Computed values

H_i defect in amorphous In-Zn oxide, cation ratio In:Zn = 2:1, charge +1, as a hydroxyl whose O is bonded to Zn at 2.14 Å, In at 2.17 Å, In at 2.27 Å, with the next O 1.97 Å from H by r2SCAN (remark: a learned potential made the glass; this method's wavenumbers just missed their lab check) -> harmonic O-H stretching frequency 3508 cm⁻¹, O–H bond length 0.977 Å, Bader charge of H 0.60 e
interstitial H in amorphous In-Ga-Zn oxide (In:Ga:Zn = 2:1:1), charge -1, as a hydroxyl whose O is bonded to Zn at 2.05 Å, In at 2.23 Å, In at 2.25 Å, with the next O 1.99 Å from H by r2SCAN (remark: a learned potential made the glass; this method's wavenumbers just missed their lab check) -> harmonic O-H stretching frequency 3453 cm⁻¹, O–H bond length 0.979 Å, Bader charge of H 0.59 e
interstitial H in amorphous In-Ga-Zn oxide (In:Ga:Zn = 2:3:1), charge -1, as a hydroxyl whose O is bonded to Ga at 1.90 Å, In at 2.12 Å, with the next O 1.64 Å from H by r2SCAN (remark: a learned potential made the glass; this method's wavenumbers just missed their lab check) -> harmonic O-H stretching frequency 2923 cm⁻¹, O–H bond length 1.004 Å, Bader charge of H 0.63 e
H_i defect in amorphous In-Zn oxide, cation ratio In:Zn = 1:5, charge -1, as a hydroxyl whose O is bonded to Zn at 1.98 Å, Zn at 2.06 Å, In at 2.27 Å, with the next O 2.23 Å from H by r2SCAN (remark: a learned potential made the glass; this method's wavenumbers just missed their lab check) -> harmonic O-H stretching frequency 3604 cm⁻¹, O–H bond length 0.972 Å, Bader charge of H 0.56 e
interstitial hydrogen in amorphous indium gallium zinc oxide (In:Ga:Zn = 5:1:3), charge -1, as a hydroxyl whose O is bonded to In at 2.10 Å, In at 2.23 Å, with the next O 2.39 Å from H by r2SCAN (remark: a learned potential made the glass; this method's wavenumbers just missed their lab check) -> harmonic O-H stretching frequency 3673 cm⁻¹, O–H bond length 0.969 Å, Bader charge of H 0.55 e
hydrogen interstitial (H_i) in amorphous In2O3, charge -1, as a hydroxyl whose O is bonded to In at 2.22 Å, In at 2.24 Å, In at 2.46 Å, with the next O 1.67 Å from H by r2SCAN (remark: a learned potential made the glass; this method's wavenumbers just missed their lab check) -> harmonic O-H stretching frequency 2968 cm⁻¹, O–H bond length 1.004 Å, Bader charge of H 0.61 e
interstitial hydrogen in low-density amorphous InGaZnO4 (5.24 g/cm³), charge +1, as a hydroxyl whose O is bonded to Ga at 1.89 Å, Zn at 2.02 Å, with the next O 2.14 Å from H by r2SCAN (remark: a learned potential made the glass; this method's wavenumbers just missed their lab check) -> harmonic O-H stretching frequency 3598 cm⁻¹, O–H bond length 0.973 Å, Bader charge of H 0.59 e
interstitial hydrogen in amorphous indium gallium zinc oxide (In:Ga:Zn = 2:1:3), charge -1, as a hydroxyl whose O is bonded to Zn at 2.01 Å, Zn at 2.12 Å, In at 2.34 Å, with the next O 2.32 Å from H by r2SCAN (remark: a learned potential made the glass; this method's wavenumbers just missed their lab check) -> harmonic O-H stretching frequency 3636 cm⁻¹, O–H bond length 0.972 Å, Bader charge of H 0.58 e
interstitial hydrogen in amorphous indium gallium zinc oxide (In:Ga:Zn = 10:1:1), charge +1, as a hydroxyl whose O is bonded to In at 2.18 Å, In at 2.19 Å, with the next O 1.83 Å from H by r2SCAN (remark: a learned potential made the glass; this method's wavenumbers just missed their lab check) -> harmonic O-H stretching frequency 3386 cm⁻¹, O–H bond length 0.983 Å, Bader charge of H 0.60 e
H_i defect in amorphous In-W oxide, cation ratio In:W = 14:1, charge -1, as a hydroxyl whose O is bonded to In at 2.09 Å, In at 2.24 Å, with the next O 1.98 Å from H by r2SCAN (remark: a learned potential made the glass; this method's wavenumbers just missed their lab check) -> harmonic O-H stretching frequency 3518 cm⁻¹, O–H bond length 0.976 Å, Bader charge of H 0.62 e
interstitial hydrogen in amorphous indium gallium zinc oxide (In:Ga:Zn = 5:1:6), charge +1, as a hydroxyl whose O is bonded to Zn at 1.99 Å, Zn at 2.08 Å, Zn at 2.14 Å, with the next O 1.75 Å from H by r2SCAN (remark: a learned potential made the glass; this method's wavenumbers just missed their lab check) -> harmonic O-H stretching frequency 3102 cm⁻¹, O–H bond length 0.998 Å, Bader charge of H 0.62 e
H_i defect in amorphous In-Zn oxide, cation ratio In:Zn = 1:2, charge -1, as a hydroxyl whose O is bonded to Zn at 2.05 Å, In at 2.14 Å, with the next O 2.73 Å from H by r2SCAN (remark: a learned potential made the glass; this method's wavenumbers just missed their lab check) -> harmonic O-H stretching frequency 3752 cm⁻¹, O–H bond length 0.965 Å, Bader charge of H 0.56 e
interstitial H in amorphous Sn-Zn oxide (Sn:Zn = 1:2), charge -1, as a hydroxyl whose O is bonded to Zn at 2.11 Å, Zn at 2.12 Å, Sn at 2.25 Å, with the next O 2.2 Å from H by r2SCAN (remark: a learned potential made the glass; this method's wavenumbers just missed their lab check) -> harmonic O-H stretching frequency 3686 cm⁻¹, O–H bond length 0.968 Å, Bader charge of H 0.55 e
interstitial H in amorphous In-Ga-Sn oxide (In:Ga:Sn = 4:1:1), charge -1, as a hydroxyl whose O is bonded to In at 2.29 Å, In at 2.31 Å, In at 2.31 Å, with the next O 1.96 Å from H by r2SCAN (remark: a learned potential made the glass; this method's wavenumbers just missed their lab check) -> harmonic O-H stretching frequency 3439 cm⁻¹, O–H bond length 0.981 Å, Bader charge of H 0.59 e
H_i defect in amorphous Ga-Zn oxide, cation ratio Ga:Zn = 1:1, charge +1, as a hydroxyl whose O is bonded to Ga at 1.90 Å, Zn at 2.14 Å, Zn at 2.33 Å, with the next O 1.73 Å from H by r2SCAN (remark: a learned potential made the glass; this method's wavenumbers just missed their lab check) -> harmonic O-H stretching frequency 3219 cm⁻¹, O–H bond length 0.989 Å, Bader charge of H 0.61 e
hydrogen interstitial (H_i) in amorphous Ga2O3, charge +1, as a hydroxyl whose O is bonded to Ga at 1.88 Å, Ga at 1.99 Å, with the next O 1.92 Å from H by r2SCAN (remark: a learned potential made the glass; this method's wavenumbers just missed their lab check) -> harmonic O-H stretching frequency 3393 cm⁻¹, O–H bond length 0.983 Å, Bader charge of H 0.62 e
interstitial hydrogen in amorphous indium gallium zinc oxide (In:Ga:Zn = 1:1:2), charge -1, as a hydroxyl whose O is bonded to Zn at 2.03 Å, Zn at 2.17 Å, In at 2.22 Å, with the next O 2.15 Å from H by r2SCAN (remark: a learned potential made the glass; this method's wavenumbers just missed their lab check) -> harmonic O-H stretching frequency 3660 cm⁻¹, O–H bond length 0.971 Å, Bader charge of H 0.57 e
H_i defect in amorphous Ga-Zn oxide, cation ratio Ga:Zn = 2:1, charge +1, as a hydroxyl whose O is bonded to Ga at 1.90 Å, Ga at 1.93 Å, with the next O 1.66 Å from H by r2SCAN (remark: a learned potential made the glass; this method's wavenumbers just missed their lab check) -> harmonic O-H stretching frequency 3017 cm⁻¹, O–H bond length 1.000 Å, Bader charge of H 0.63 e
interstitial hydrogen in amorphous indium gallium zinc oxide (In:Ga:Zn = 1:4:1), charge +1, as a hydroxyl whose O is bonded to Ga at 1.95 Å, In at 2.10 Å, with the next O 1.63 Å from H by r2SCAN (remark: a learned potential made the glass; this method's wavenumbers just missed their lab check) -> harmonic O-H stretching frequency 3253 cm⁻¹, O–H bond length 0.986 Å, Bader charge of H 0.62 e
H_i defect in amorphous In-Zn oxide, cation ratio In:Zn = 1:1, charge +1, as a hydroxyl whose O is bonded to Zn at 2.03 Å, In at 2.27 Å, In at 2.55 Å, with the next O 1.62 Å from H by r2SCAN (remark: a learned potential made the glass; this method's wavenumbers just missed their lab check) -> harmonic O-H stretching frequency 3104 cm⁻¹, O–H bond length 0.993 Å, Bader charge of H 0.61 e
interstitial hydrogen in amorphous indium gallium zinc oxide (In:Ga:Zn = 3:1:1), charge +1, as a hydroxyl whose O is bonded to Zn at 1.99 Å, In at 2.13 Å, Zn at 2.41 Å, with the next O 1.65 Å from H by r2SCAN (remark: a learned potential made the glass; this method's wavenumbers just missed their lab check) -> harmonic O-H stretching frequency 3040 cm⁻¹, O–H bond length 1.000 Å, Bader charge of H 0.62 e
interstitial hydrogen in amorphous indium gallium zinc oxide (In:Ga:Zn = 3:2:1), charge -1, as a hydroxyl whose O is bonded to Ga at 1.86 Å, In at 2.21 Å, with the next O 1.48 Å from H by r2SCAN (remark: a learned potential made the glass; this method's wavenumbers just missed their lab check) -> harmonic O-H stretching frequency 2520 cm⁻¹, O–H bond length 1.027 Å, Bader charge of H 0.64 e
interstitial H in amorphous In-Ga-Zn oxide (In:Ga:Zn = 3:1:2), charge -1, as a hydroxyl whose O is bonded to In at 2.29 Å, In at 2.32 Å, In at 2.37 Å, with the next O 2.32 Å from H by r2SCAN (remark: a learned potential made the glass; this method's wavenumbers just missed their lab check) -> harmonic O-H stretching frequency 3572 cm⁻¹, O–H bond length 0.977 Å, Bader charge of H 0.59 e
H_i defect in amorphous Ga-Zn oxide, cation ratio Ga:Zn = 5:1, charge +1, as a hydroxyl whose O is bonded to Ga at 1.92 Å, Ga at 1.95 Å, with the next O 1.68 Å from H by r2SCAN (remark: a learned potential made the glass; this method's wavenumbers just missed their lab check) -> harmonic O-H stretching frequency 3168 cm⁻¹, O–H bond length 0.993 Å, Bader charge of H 0.63 e